r2SCAN predicts that C on Al's site next to interstitial O in α-Al2O3 (R-3c) (charge +1, C1 symmetry) has an average C–O bond length over 4 bonds to the defect C of 1.402 Å, a 2nd shortest O–C bond length at the defect of 1.401 Å and a total spin magnetic moment of 0 μ_B.